Simulation summary

MS0 predicts that the potassium hafnium titanium sulfide K4Hf3TiS8 in R-3m, rhombohedral (remark: doubtful: it includes the strain energy of another functional's geometry) has a mixing energy relative to KHfS2 and KTiS2 in the R-3m structure of -8.381 meV per atom.